DFT results

1. CsAuF6 (cesium hexafluoroaurate) (No. 148): hybrid DFT (HSE06) volume 19.4 Å³/atom
2. CrB-type niobium monoboride (No. 63), O atom occupying a B lattice site, 1 in every 14 substituted: SevenNet-l3i5 (machine-learned potential) substitution energy -0.02 eV
3. MgCaTeSO8 (No. 156): vdW-DF3-opt1 (remark: doubtful: the cell and its end members may not have kept one structure) energy of mixing from CaMgS2O8 and CaMgTe2O8 in the P-3m1 structure 53.82 meV/atom
4. Ca3Mg7Zn2 (R-3m), Ag substituting for Zn, 1 in 8: DFT (PBEsol) substitution energy -0.26 eV
5. IrBa (No. 166), (11-20) facet, 8.7 Å thin film: hybrid DFT (HSE06) (remark: doubtful) work function 2.46 eV
6. GaCrTaC (No. 164), (11-20) facet, 7.5 Å thin film: r²SCAN+rVV10 (remark: doubtful) work function 4.04 eV
7. PdRhY2 (No. 123), Pt atom occupying a Pd lattice site, 1 in every 8 substituted: DFT (r2SCAN) density of states within about 0.4 eV of the Fermi level 0.527 states/eV per atom
8. Cd2MgS3 (No. 8), Zn atom occupying a Cd lattice site (site 4 of 4), 1 in every 12 substituted: RS-DDH calculated widest gap near the Fermi level 3.316 eV, calculated gap between filled and empty levels 3.316 eV
9. MnCuSrSe3 (No. 63), (110) facet, 7.5 Å thin film: DFT (r2SCAN) magnetic moment 0.67 μB/atom
10. BaPdS2, (110) film, about 11 Å thick, with Sr for the outermost Ba: DFT (PBEsol) electron affinity 3.29 eV
11. Sn3Ge9Si2 (No. 1), neutral Si vacancy (site 2 of 2), relative to the pure elements, supercell of 28 atoms: TPSS (remark: doubtful: it includes the strain energy of another functional's geometry) formation energy 1.05 eV
12. In5Ni (No. 140), Pb atom occupying an In lattice site (10-fold site), 1 in every 20 substituted: DFT (PBEsol) (remark: doubtful) density of states within about 0.4 eV of the Fermi level 0.342 states/eV per atom
13. ZrWC2 (P3), Hf substituting for Zr (6-fold site), 1 in 9: DFT (PBEsol) density of states within about 0.4 eV of the Fermi level 0.413 states/eV per atom
14. Y4CBi2 (No. 69): mBEEF density of states within about 0.4 eV of the Fermi level 0.695 states/eV per atom
15. Zr3RuO (Cmcm): DFT (PBEsol) bulk modulus 173 GPa
16. CdI2-type nickel dioxide, Ru atom occupying a Ni lattice site, 1 in every 9 substituted: r²SCAN+D3(BJ) net spin moment of the cell 2 μB, largest spin moment on one atom 1.691 μB